4H-silicon carbide, Ni replacing Si, 4H polytype, charge -1, spin 3/2, on the hexagonal site of Si, about C3v symmetry, nucleus: C with 4 Si at 1.87 to 1.90 Å, 4.76 Å from the atom with the most spin, mean of 6 alike by HSE06 hybrid DFT -> ¹³C hyperfine A-tensor eigenvalue closest to zero 2.09 MHz, middle principal component of the carbon-13 HFC tensor (ordered by magnitude) 2.14 MHz, principal ¹³C hyperfine coupling constant of largest magnitude 4.64 MHz, core-polarization contribution to the ¹³C isotropic hyperfine coupling constant -0.73 MHz